1. Al4Zr2TiO12 (R-3): AM05 (remark: doubtful: it includes the strain energy of another functional's geometry) energy of mixing from Al4Ti3O12 and Al4Zr3O12 in the R-3 structure 31.48 meV/atom